First-principles data

Zr3Si2 (P4/mbm, no. 127) by r2SCAN → density 5.85 g/cm³, energy above competing phases -27 meV/atom, cohesive energy 6.21 eV/atom, states at Fermi level 0.76 per eV per atom; vs experiment: density 5.86 g/cm³ (D5_a tetragonal)
sodium lanthanum titanate (Imma, no. 74) by PBE → density 4.42 g/cm³, energy above competing phases 306 meV/atom, cohesive energy 6.19 eV/atom